First-principles data

crystal & method & remark & result \\
\hline
cubic RbCl(110)/tetragonal CuInSe₂(110) interface & r2SCAN+rVV10 & - & W_sep 0.365 J/m²; shortest film–substrate distance 2.56 Å; interface dipole potential -1.88 eV \\
tetragonal SrMoO₄(001)/tetragonal SrWO₄(001) interface & r2SCAN+rVV10 & - & W_sep 1.36 J/m²; shortest film–substrate distance 2.56 Å; interface dipole potential 0.00522 eV \\
I4/mcm Zr2Ni(101) on I4/mmm Sr2ZnN2(110) & r2SCAN+rVV10 & this method failed a lab check: work of separation & W_sep 2.20 J/m² \\
cubic HoHg(110)/tetragonal MnPt(110) interface & r2SCAN+rVV10 & - & W_sep 3.02 J/m²; shortest film–substrate distance 2.62 Å; contact potential V_c -0.755 eV \\
orthorhombic CsPbBr₃(010)/cubic Si(110) interface, lattice match 2 & r2SCAN+rVV10 & - & W_sep 0.920 J/m²; shortest film–substrate distance 2.25 Å; interface dipole potential 0.773 eV \\
Fm-3m GeTe(100) on P4/nmm SnO(001) & r2SCAN+rVV10 & - & W_sep 0.294 J/m²; shortest film–substrate distance 3.59 Å; interface dipole potential 0.120 eV \\
rhombohedral RbHoS₂(11-20)/cubic Si(100) interface, lattice match 3 & r2SCAN+rVV10 & - & W_sep 1.00 J/m²; shortest film–substrate distance 2.24 Å; interface dipole potential -2.33 eV \\
cubic VTc(100)/monoclinic As₂Te₃(001) interface & r2SCAN+rVV10 & this method failed a lab check: work of separation & W_sep 3.51 J/m² \\
Pm-3m VRh3(100) on R-3m YOF(0001) & r2SCAN+rVV10 & this method failed a lab check: work of separation & W_sep 0.754 J/m² \\
interface between Ba(110) and CaO(110) (rock salt type) & r2SCAN+rVV10 & this method failed a lab check: a work of adhesion's change between two substrates & W_sep 1.23 J/m²; interfacial work of adhesion (bounded above by 2γ of the metal) 0.798 J/m²; contact angle θ 0 deg \\
trigonal MgCl₂(0001)/tetragonal SnO₂(100) interface & r2SCAN+rVV10 & - & W_sep 0.227 J/m²; shortest film–substrate distance 3.13 Å; interface dipole potential -0.307 eV \\
cubic RbCaF₃(110)/rhombohedral CdCN₂(01-12) interface & r2SCAN+rVV10 & - & W_sep 0.728 J/m²; shortest film–substrate distance 2.25 Å; interface dipole potential -0.0972 eV \\